First-principles data

According to transition-state theory on HSE06-D3(BJ)//r2SCAN+rVV10 (no better than guessing on published processes), the initial uptake of Ge2H6 with no inhibitor on bare (100) face of silicon (asymmetric dimers, p(2×2) periodicity) versus noncrystalline HfO2 carrying 6.7 OH groups per square nanometre (gas-phase precursor at a pressure of 10 Pa) (remark: r2SCAN+rVV10 missed its lab check on sticking probabilities; first steps on ideal surfaces, not a film's selectivity; one patch of a glass that a learned potential made; the limits are for a further step that takes 1 s or no time; this approach missed its lab check on selectivity; uptake on HfO2 is rough) has a lower limit of log10 of the uptake rate on bare Si over that on HfO2 (400 °C) of 3.5, a lower limit of log10 of the uptake rate on bare Si over that on HfO2 (500 °C) of 3.4, a lower limit of log10 of the uptake rate on bare Si over that on HfO2 (600 °C) of 2.5, a upper limit of log10 of the uptake rate on bare Si over that on HfO2 (400 °C) of 6.8, a upper limit of log10 of the uptake rate on bare Si over that on HfO2 (500 °C) of 6.4 and a upper limit of log10 of the uptake rate on bare Si over that on HfO2 (600 °C) of 5.3.